Computed values

Q: What does DFT (LDA) give for Pb3SnTi2O9 (space group Cm) (ε_[010] = +1%, uniaxial) (remark: doubtful: the cell may not be fully relaxed)?
A: The mean transverse strain ε_trans is -0.275 %.

Q: What does DFT-PBEsol give for Al4PAs2Sb (space group R3m) (+1% uniaxial strain along [0001])?
A: The mean transverse strain ε_trans is -0.214 %.

Task: estimate the DFT (LDA) result for AgCu5Cl6 (space group P3m1) (ε_[11-20] = -0.75%, uniaxial).
Answer: mean transverse strain ε_trans 0.299 %

Q: What does DFT-PBEsol give for ordered In0.25Ga0.75N (space group P3m1) (ε_[0001] = -1%, uniaxial)?
A: The mean transverse strain ε_trans is 0.234 %.

Task: estimate the DFT-PBEsol result for LiCuZr4Sb6 (space group I-42m) (-2% uniaxial strain along [110]).
Answer: mean transverse strain ε_trans 0.732 %

Q: What does DFT-PBEsol give for NaLaTi2O6 (space group P4/mmm) (+0.8% uniaxial strain along [110])?
A: The mean transverse strain ε_trans is -0.209 %.

Task: estimate the DFT-PBEsol result for KLaSn2O6 (space group P4/mmm) (ε_[001] = +1.5%, uniaxial).
Answer: mean transverse strain ε_trans -0.371 %

Q: What does DFT-r2SCAN give for Hf3Cu4Ge2 (space group P-62m) (ε_[11-20] = +3.6%, uniaxial)?
A: The mean transverse strain ε_trans is -1.053 %.

Q: What does DFT-PBEsol give for lanthanum yttrium oxide (LaYO3) (space group P3m1) (ε_[0001] = -1%, uniaxial)?
A: The mean transverse strain ε_trans is 0.263 %.

Task: estimate the DFT-PBEsol result for ordered Mg0.8Zn0.2O (space group R-3m) (ε_[0001] = -0.5%, uniaxial).
Answer: mean transverse strain ε_trans 0.097 %

Q: What does DFT-PBEsol give for 15R-ZnS (space group R3m) (-2.4% uniaxial strain along [11-20])?
A: The mean transverse strain ε_trans is 0.707 %.

Q: What does DFT-PBEsol give for wurtzite silicon carbide (ε_[11-20] = -0.75%, uniaxial)?
A: The mean transverse strain ε_trans is 0.109 %.

Q: What does DFT-PBE give for Ca3Zn6As3BiP2 (space group P31m) (ε_[11-20] = +0.8%, uniaxial)?
A: The mean transverse strain ε_trans is -0.185 %.

Q: What does DFT-PBEsol give for PtNi3Al4 (space group R3) (-0.5% uniaxial strain along [0001])?
A: The mean transverse strain ε_trans is 0.164 %.

Q: What does DFT-r2SCAN give for Hf3Zr5N8 (space group P-6m2) (-1.5% uniaxial strain along [0001])?
A: The mean transverse strain ε_trans is 0.272 %.

Q: What does DFT-PBE give for TaVN2 (space group P-6) (ε_[0001] = -0.75%, uniaxial)?
A: The mean transverse strain ε_trans is 0.133 %.

Q: What does DFT-PBEsol give for CuPt-ordered Ga0.5Al0.5As (ε_[0001] = -4.5%, uniaxial)?
A: The mean transverse strain ε_trans is 1.033 %.

Q: What does DFT-PBEsol give for Co2OTe (space group P3m1) (+3.6% uniaxial strain along [11-20])?
A: The mean transverse strain ε_trans is -1.546 %.

Task: estimate the DFT-PBEsol result for SnSiC2 (space group P63mc) (-0.75% uniaxial strain along [11-20]).
Answer: mean transverse strain ε_trans 0.144 %

Q: What does DFT (LDA) give for Fe3Co2Ni (space group P4/mmm) (ε_[001] = +2%, uniaxial)?
A: The mean transverse strain ε_trans is -0.935 %.

Q: What does DFT-PBE give for ordered Sn0.5Si0.5O2 (space group I4_1md) (ε_[001] = -0.5%, uniaxial)?
A: The mean transverse strain ε_trans is 0.196 %.

Task: estimate the DFT-PBE result for wurtzite MgTe (space group P63mc) (+2.4% uniaxial strain along [0001]).
Answer: mean transverse strain ε_trans -0.676 %

Q: What does DFT-PBEsol give for LaBiO3 (space group R3c) (+1% uniaxial strain along [0001])?
A: The mean transverse strain ε_trans is -0.215 %.

Task: estimate the DFT-PBEsol result for Cd5STe4 (space group R3m) (+0.8% uniaxial strain along [11-20]).
Answer: mean transverse strain ε_trans -0.274 %

Q: What does DFT-PBEsol give for KSrCO3F (space group P-6m2) (ε_[0001] = +3%, uniaxial)?
A: The mean transverse strain ε_trans is -0.413 %.

Q: What does DFT-PBE give for La3Ti2N3O4 (space group I-4m2) (ε_[110] = -1%, uniaxial)?
A: The mean transverse strain ε_trans is 0.288 %.

Q: What does DFT-PBE give for BaCdBiF (space group P4/nmm) (ε_[001] = +2%, uniaxial)?
A: The mean transverse strain ε_trans is -0.515 %.

Q: What does DFT-PBE give for corundum-type V2O3 (space group R-3c) (+1.5% uniaxial strain along [0001])?
A: The mean transverse strain ε_trans is 1.617 %.

Q: What does DFT-PBEsol give for silver ferrite (AgFeO2) (space group R-3m) (ε_[1-100] = +1.5%, uniaxial)?
A: The mean transverse strain ε_trans is -0.576 %.

Task: estimate the DFT-PBEsol result for ordered Ga0.5Al0.5N (space group P3m1) (ε_[0001] = +2%, uniaxial).
Answer: mean transverse strain ε_trans -0.367 %

Task: estimate the DFT-PBEsol result for Co2HfSi2 (space group I4/mmm) (ε_[001] = +0.8%, uniaxial).
Answer: mean transverse strain ε_trans -0.231 %

Task: estimate the DFT-PBEsol result for Ga3AlP4 (space group P3m1) (+2% uniaxial strain along [0001]).
Answer: mean transverse strain ε_trans -0.340 %